* O vacancy with added H and OH near the interface of amorphous SiO2 on amorphous InGaZnO4 (model 2), at a depth of 1.7 Å in amorphous SiO2 from interface 1: r2SCAN meta-GGA (remark: one site in one model; includes a wider rearrangement of the stack; a lower structure may be missing; not checked against measurements) binding energy (positive if bound) relative to a free H atom and a free OH radical (Fermi level at the VBM of amorphous InGaZnO4) 5.43 eV, binding energy (positive if bound) relative to a free H atom and a free OH radical (Fermi level at mid-gap of amorphous InGaZnO4) 6.94 eV